LDA predicts that Se1 Sr2 Te1 (No. 123) has a calculated band gap of 1.8 eV.